| formula | system | method | remark | kinetic energy of the slab (at 1.2 fs) [eV] | kinetic energy of the slab (at 7.1 fs) [eV] | kinetic energy of the slab (at 13 fs) [eV] | kinetic energy of the slab (at 20.4 fs) [eV] | kinetic energy of the slab (at 24.6 fs) [eV] | kinetic energy of the slab (at 50.2 fs) [eV] |
|---|---|---|---|---|---|---|---|---|---|
| (100) surface of silicon, initially bare with p(2×2) buckled dimers, after addition of 16.9 fluorine atoms per square nanometer | one impact of a neutral 25 eV Ar atom, incident normal to the surface, aimed at a point 0.1 Å from the highest Si atom, on a line 1.43 Å from F 0.7 Å above the top and 1.53 Å from F 0.7 Å above the top, slab at 0 K, depths below the host's highest atom, with negative values above it | r2SCAN molecular dynamics | the total energy wasn't well conserved; one trajectory, not a mean | 0.00 | 0.00 | 0.03 | 1.67 | 6.52 | 14.14 |